r2SCAN predicts that an O atom (bonded to 2 Ga and 1 Zn; 1.51 Å from the defect) at interstitial H (charge -1; as a hydroxyl; nearest metals Ga at 2.4 Å, Zn at 2.6 Å, Ga at 2.6 Å, In at 2.7 Å and In at 2.9 Å) in InGaZnO4 quenched into the amorphous state at 3 K ps⁻¹ (remark: such values missed their lab check; a learned potential made the glass; metals trap two of the electrons, and in HSE06 such forms are almost never as stable as charge +1; includes a lasting rearrangement of the glass) has a C_Q (e²qQ/h) of ¹⁷O of 3.76 MHz and an EFG tensor asymmetry of 0.39.